Simulation summary

GGA-PBEsol gives ScNbC2 (R-3m) a DOS within ~0.2 eV of EF of 0.161 states/eV per atom, a mean Fermi speed of 5.358 10⁵ m/s, a VRH shear modulus G of 172.8 GPa, an isotropic Young's modulus in the Voigt–Reuss–Hill (VRH) scheme of 417.9 GPa, an elastic stiffness c11 of 476.1 GPa and an elastic stiffness c12 of 119.1 GPa. GGA-PBEsol predicts that MnFe₂Al₃ (P4/mmm) (external pressure of 12 GPa) has a DOS within ~0.2 eV of EF of 0.930 states/eV per atom, a spin polarisation of the electronic states near the Fermi level of -64.46 % and a maximum atom-resolved spin moment of 2.007 Bohr magnetons. r²SCAN predicts that La2ZrTaGe2 (Immm) has a DOS within ~0.2 eV of EF of 0.919 states/eV per atom. r2SCAN+SOC gives Hf₂AlSi₂ (Immm) (ε_biax = +0.8% in the (010) plane) a DOS within ~0.2 eV of EF of 0.388 states/eV per atom, an E_strain of 1.774 meV atom⁻¹ and an average in-plane stress (σxx + σyy)/2 (tensile > 0) of 2.076 GPa. HSE predicts that TiPtNiAl (F4̄3m) has a DOS within ~0.2 eV of EF of 0.585 states/eV per atom and a mean Fermi speed of 4.093 10⁵ m/s. SCAN+rVV10 predicts that MgSc₂Ir (P4/mmm) has a DOS within ~0.2 eV of EF of 0.555 states/eV per atom. DFT-LDA gives Zr₃As (Pm3̄n) a DOS within ~0.2 eV of EF of 1.280 states/eV per atom, a VRH shear modulus G of 39.12 GPa, an isotropic Young's modulus in the Voigt–Reuss–Hill (VRH) scheme of 106.0 GPa, an elastic stiffness c11 of 229.6 GPa, an elastic stiffness c12 of 68.50 GPa and an elastic stiffness c44 of 23.02 GPa. GGA-PBEsol predicts that CaLaAuNi (Amm2) (at the lattice parameters of CaLaIrNi) has a DOS within ~0.2 eV of EF of 0.740 states/eV per atom and a mean Fermi speed of 3.577 10⁵ m/s. r²SCAN predicts that Hf5Cu (P4/mmm) has a DOS within ~0.2 eV of EF of 1.011 states/eV per atom. r2SCAN+rVV10 predicts that NiAgIn (Imma) has a DOS within ~0.2 eV of EF of 0.438 states/eV per atom. SCAN predicts that La₃SnO (Pm3̄m) has a DOS within ~0.2 eV of EF of 0.855 states/eV per atom. GGA-PBEsol predicts that cubic Laves phase TiCr₂ (ε_biax = +3% in the (001) plane) has a DOS within ~0.2 eV of EF of 0.576 states/eV per atom, an E_strain of 20.11 meV atom⁻¹ and an average in-plane stress (σxx + σyy)/2 (tensile > 0) of 7.842 GPa. r2SCAN+SOC predicts that ZrTaNb₂N₄ (P4mm) has a DOS within ~0.2 eV of EF of 0.414 states/eV per atom. N12 gives SrPt3Ga4 (P4/mmm) a DOS within ~0.2 eV of EF of 0.443 states/eV per atom. LAK predicts that ZrTaW₂Ge₂ (P4mm) (at the lattice parameters of ZrTaV₂Ge₂) has a DOS within ~0.2 eV of EF of 0.468 states/eV per atom. GGA-PBEsol predicts that Hf4AlB2Te (P-6m2) (on the lattice of Hf4AlC2Te) has a DOS within ~0.2 eV of EF of 0.556 states/eV per atom.